DFT results

The (010) surface of In2AlAs2Sb in Imm2 (6.4 Å film) was studied in DFT (PBE) (remark: doubtful: it includes the strain energy of another functional's geometry), where its surface energy γ equals 0.55 J m-2.

Within DFT (PBE), the (010) surface plane of orthorhombic RuMnO4 in Cmmm (t_film = 6.4 Å) (remark: doubtful) is found to have a surface energy γ of 0.70 J m-2.

The (010) surface plane of monoclinic MgZnO2 in Cm (t_film = 4.9 Å) was studied in DFT-LDA (remark: doubtful: it includes the strain energy of another functional's geometry), where its surface energy γ equals 1.48 J m-2.

The (110) surface plane of orthorhombic HfIrSi2 in Pmn2_1 (t_film = 9.9 Å) was studied in DFT (PBEsol) (remark: doubtful: it includes the strain energy of another functional's geometry), where its surface energy γ equals 1.63 J m-2.

The (010) surface plane of orthorhombic VGeSn in Fdd2 (t_film = 9.0 Å) was studied in r2SCAN meta-GGA (remark: doubtful: it includes the strain energy of another functional's geometry), where its surface energy γ equals 0.82 J m-2.

Within DFT-LDA, the (11-20) surface plane of rhombohedral TaRu in R-3m (t_film = 7.3 Å) (remark: doubtful: it includes the strain energy of another functional's geometry) is found to have a surface energy γ of 2.74 J m-2.

The (010) surface plane of monoclinic GeSiO4 in Pc (t_film = 5.1 Å) was studied in DFT (PBEsol), where its surface energy γ equals 0.68 J m-2.

Within DFT (PBE), the (001) surface of ZrGe2 in Cmcm (5.7 Å film) (remark: doubtful: it includes the strain energy of another functional's geometry) is found to have a surface energy γ of 1.29 J m-2.

Within PET-MAD-S 1.6 (machine-learned potential), the (10-11) surface plane of trigonal MgAl2 in P-3m1 (t_film = 10.1 Å) is found to have a surface energy γ of 0.77 J m-2.

Within PBEsol+D3(BJ), the (001) surface of KNaTe in Pnma (18.7 Å film) (remark: doubtful: it includes the strain energy of another functional's geometry) is found to have a surface energy γ of 0.46 J m-2.

Within SevenNet-l3i5 (machine-learned potential), the (001) surface plane of rock-salt SnTe in Fm-3m (t_film = 9.6 Å) is found to have a surface energy γ of 0.20 J m-2.

Within PET-OMAD-S (machine-learned potential), the (100) surface of Ga2Al3Sb5 in C2 (9.7 Å film) is found to have a surface energy γ of 0.79 J m-2.